AgCuCrF6 [C2/c] was studied in r²SCAN+U, where its average on-site IFC (Ag) equals 57 N/m, its average on-site IFC (Cu) equals 216 N/m, its average on-site IFC (Cr) equals 444 N/m and its average on-site IFC (F) equals 123 N/m.